When Chevrel-phase TlMo6Se8 (geometry optimized at the r²SCAN level) is calculated with PBEsol, the specific Sharvin conductance, (0001) plane is 0.181 ×10¹⁵ S/m², the specific Sharvin conductance, (10-10) plane is 0.165 ×10¹⁵ S/m², the specific Sharvin conductance, (11-20) plane is 0.164 ×10¹⁵ S/m² and the specific Sharvin conductance, (10-11) plane is 0.164 ×10¹⁵ S/m². We ran HSE06 on RhSn4 (I41/acd, tetragonal) (geometry optimized at the r²SCAN level) and found that its specific Sharvin conductance, (001) plane is 0.270 ×10¹⁵ S/m², its specific Sharvin conductance, (100) plane is 0.330 ×10¹⁵ S/m², its specific Sharvin conductance, (110) plane is 0.349 ×10¹⁵ S/m², its specific Sharvin conductance, (101) plane is 0.335 ×10¹⁵ S/m² and its specific Sharvin conductance, (111) plane is 0.350 ×10¹⁵ S/m². When L12 Pt3Sn (geometry optimized at the r²SCAN level) is calculated with HSE06 (remark: the lattice has imaginary phonons at 295 K in one or more functionals), the specific Sharvin conductance, (001) plane is 0.195 ×10¹⁵ S/m², the specific Sharvin conductance, (110) plane is 0.218 ×10¹⁵ S/m² and the specific Sharvin conductance, (111) plane is 0.220 ×10¹⁵ S/m². We ran PBEsol on MoCo2B4 (Immm, orthorhombic) (structure optimized with r2SCAN, axes chosen so that c > b > a) and found that its specific Sharvin conductance, (001) plane is 0.398 ×10¹⁵ S/m², its specific Sharvin conductance, (100) plane is 0.522 ×10¹⁵ S/m², its specific Sharvin conductance, (010) plane is 0.592 ×10¹⁵ S/m², its specific Sharvin conductance, (110) plane is 0.574 ×10¹⁵ S/m², its specific Sharvin conductance, (101) plane is 0.519 ×10¹⁵ S/m² and its specific Sharvin conductance, (011) plane is 0.582 ×10¹⁵ S/m².